First-principles data

Compound & Theory & Remark & Result \\
\hline
single Cu adatom at an Co-substituted B-type step of Cu(111), with every second edge atom replaced by Co & transition-state theory on RPBE with PBEsol's prefactor & the same calculation in r2SCAN+rVV10 missed its lab check on barriers; the added element's arrangement is assumed; only a scale, as the barrier is under 3 kT & single-path rate of terrace migration by hopping at 25 °C 2.1e+11 s⁻¹; single-path rate of terrace migration by hopping at 100 °C 3.3e+11 s⁻¹; single-path rate of terrace migration by hopping at 250 °C 5.6e+11 s⁻¹; single-path rate of terrace migration by hopping at 400 °C 7.4e+11 s⁻¹ \\
one adsorbed Rh atom at an A-type step (square microfacet) of Rh(111) with an alternating Rh–Sb step edge & transition-state theory on PBEsol & the same calculation in r2SCAN+rVV10 missed its lab check on barriers; the adatom is metastable, as it's lower once it enters or rearranges the surface; the added element's arrangement is assumed; only a scale, as the barrier is under 3 kT & single-path rate of terrace migration by hopping at 400 °C 1.5e+11 s⁻¹ \\